Simulation summary

a-InGaZnO (In:Ga:Zn = 2:1:2), O atom (bonded to 2 Ga and 1 Zn; 2.95 Å from the defect) at an O vacancy (charge 0; the missing O was bonded to 2 Ga and 1 Zn; nearest metals Ga at 1.4 Å, Ga at 1.7 Å, Zn at 2.0 Å, Zn at 3.0 Å and In at 3.2 Å) | HSE06 on r²SCAN geometries (remark: such values missed their lab check; a learned potential made the glass) | quadrupole coupling C_Q of ¹⁷O 4.10 MHz